Crystal & Case & Functional & Defect formation energy [eV] \\
\hline
monoclinic BiScO$_3$ & neutral O-site vacancy (VO), O-rich & r2SCAN & 4.6 \\